Simulation summary

When a sheet of AgInI4 (P2/m) (3 layers) is calculated with PBE+D3(BJ), the IP is 5.5 eV. We ran PBEsol on a (11-20) slab of trigonal Ga2NP (P3m1) (7.0 Å thick) and found that its IP is 5.3 eV. When a (11-20) slab of trigonal ordered Mg0.5Hg0.5Se (P3m1) (6.4 Å thick) is calculated with WC, the IP is 5.8 eV. When a two-dimensional crystal of trigonal ordered GaTe0.5Se0.5 (P3m1) (1L) is calculated with PBE+D3(BJ) (remark: doubtful), the IP is 5.4 eV. We ran PBE+D3 on a (110) slab of boron phosphide (with a thickness of about 8 Å) and found that its IP is 5.6 eV. We ran PBEsol on a (001) slab of monoclinic sodium hydrosulfide (P21/m) (11.6 Å thick) and found that its IP is 5.2 eV. We ran PBEsol on the (11-20) surface of Cd2AsBr (P3m1) (9.0 Å film) and found that its IP is 5.2 eV. We ran HSE06@PBE on a (11-20) slab of trigonal ordered AlAs0.5Sb0.5 (P3m1) (4.2 Å thick) and found that its IP is 5.8 eV. When a (11-20) slab of trigonal In2AlAs2Sb (P3m1) (4.3 Å thick) is calculated with PBE, the IP is 5.2 eV. When a two-dimensional crystal of monoclinic NbS2Cl2 (C2/m) (1L) is calculated with PBE, the IP is 5.6 eV. When the (10-10) surface of In6SbAs2P3 (P31m) (19.5 Å film) is calculated with PBE, the IP is 4.8 eV. We ran PBE on a (100) slab of SrCaTi2O6 (with a thickness of about 8 Å) and found that its IP is 6.1 eV.